Calculated properties

H_i at the (11-21) twin boundary in WC-type TaN, 1 solute atom per 0.66 nm² / DFT (PBEsol) (remark: not checked against measurements) / segregation energy of the most favorable segregation site, with respect to an interstitial site in bulk TaN (negative for binding): -0.14 eV